DFT results

We ran DFT (LDA) on a two-dimensional (2D) nanosheet of Pt2Se8SnV (space group No. 12) (N = 2 layers) and found that its net moment is 0.1 μB per atom. We ran DFT-HSE06 on a neutral argon interstitial (Ar_i) in Cd3K2P4Sn (space group No. 1) (30-atom supercell, elemental reference states) (remark: doubtful: it includes the strain energy of another functional's geometry) and found that its defect formation energy is 2.6 eV. We ran MS-B86bl on the (001) surface of NiSeS (space group P213) (14.2 Å film) and found that its density of states within about 0.2 eV of the Fermi level is 0.704 states/eV per atom. When the (1 1 0) face of C2Hf2N3Zr3 (space group No. 139) (6.9 Å slab) is calculated with HSE12s (remark: doubtful: it includes the strain energy of another functional's geometry), the surface energy is 1.7 J/m². When a zinc-for-cobalt substitution (Zn_Co) in CCoPtY2 (space group No. 123) (sublattice concentration 1/6) is calculated with DFT-HSE06 (remark: doubtful: it includes the strain energy of another functional's geometry), the substitution energy is 0.5 eV. We ran EAM (force field) on the (0 1 0) face of Mo3TaTi (space group No. 42) (9.1 Å slab) and found that its surface energy is 2.0 J/m². When a neutral C interstitial in Ta3Ge2 (space group P4/mbm) (30-atom cell, Ge-rich) is calculated with DFT-HSE06 (remark: doubtful: it includes the strain energy of another functional's geometry), the defect formation energy is 0.9 eV. We ran HSE12s on the (1 0 0) face of Hf2MoSi2Ti (space group No. 11) (13.8 Å slab) and found that its density of states within about 0.2 eV of the Fermi level is 0.418 states/eV per atom. When CdHg6S5SeTe (space group No. 8) is calculated with r²SCAN-L (remark: doubtful: it includes the strain energy of another functional's geometry), the energy of mixing from CdHg6SeTe6 and CdHg6SeS6 in the Imm2 structure is 5.400 meV/atom. When HfSeTe3 (space group No. 40) is calculated with DFT-r2SCAN, the mean distance from Se to its 3 nearest neighbours is 2.771 Å. We ran SG4 on the (1 1 0) face of NiTi4Zn (space group No. 123) (4.2 Å slab) and found that its surface energy is 2.1 J/m². We ran optB88-vdW on a neutral Hf-on-Al antisite in HfPd5Al (space group P4/mmm) (56-atom cell, from the pure elements) (remark: doubtful: it includes the strain energy of another functional's geometry) and found that its defect formation energy is 1.4 eV.